First-principles data

La2Sb (100) surface [I4/mmm, No. 139], 4.6 Å film by r2SCAN → avg. NN distance rNN 3.228 angstrom, separation of the film's two opposite outermost atomic planes 3.370 angstrom, minimum nearest-neighbour distance 3.187 angstrom
LaYCo2 [C2, No. 5], Ir dopant on a Co site (site 1 of 2), 1 in 14 by MACE-MPA-0 (machine-learned potential) → energy of substitution -1.26 eV